Calculated properties

| compound | symmetry | case | method | remark | result |
|---|---|---|---|---|---|
| Al4As4GaP | Imm2, #44 | lattice parameters set to InAl4PAs4 values | r2SCAN meta-GGA | - | Voigt–Reuss–Hill shear modulus 45.66 GPa; Hill-averaged Young's modulus 110.8 GPa; Poisson's ratio (Hill) 0.213; polycrystalline longitudinal sound velocity 5.891 km s⁻¹; polycrystalline transverse sound velocity 3.555 km s⁻¹ |
| SrTaO2 | C2/m | - | HSE06 hybrid DFT | doubtful: it includes the strain energy of another functional's geometry | ΔEf -1.77 eV per atom |
| Cu2MgSSe3Si | Cm, #8 | Cm ordered phase, 50% dissimilar pairs | SevenNet-l3i5 (machine-learned potential) | - | energy relative to the Cm ordering with 67% unlike pairs 16.35 meV per atom |
| B2Mo2Ta | P4/mbm, #127 | - | HISS | - | mean atomic volume 11.5 Å^3/atom |
| Ni3Ag2Cu2 | C2/m | - | MACE-MPA-0 (machine-learned potential) | - | compression modulus 121 GPa |
| Ag2AuIn4 | C2/m | - | r2SCAN meta-GGA | - | calculated bandgap 0.00 eV |
| Al6Cu3Fe6Mn | C2, #5 | biaxial ε∥ = +0.5%, (010) plane | DFT (PBEsol) | - | longest Cu–neighbour distance in the first coordination sphere 3.020 Å; relative change in the (010) interplanar spacing -0.189 % |
| Cr6FeCoB4 | Amm2 | +0.8% biaxial strain in the (001) plane | r2SCAN meta-GGA | - | mean atomic volume 9.0 Å^3/atom |
| BaO12Sr3Zr4 | P-42m, #111 | ε_biax = +1% in the (001) plane, all other strains zero | r2SCAN meta-GGA | - | electron effective mass m* 0.65 m₀ |
| PtNiAl2 | P4/mmm | - | MS-PBEl | - | mean atomic volume 13.1 Å^3/atom |
| Ni3Si2Ti | P-6m2, #187 | lattice parameters set to VNi3Si2 values | r2SCAN meta-GGA | - | mean nearest-neighbour (NN) spacing 2.361 Å; average Ti-site bond length (11 nearest neighbors) 2.517 Å |
| AgCu2Mg4Rh | R-3m, #166 | - | r2SCAN meta-GGA | - | calculated bandgap 0.00 eV |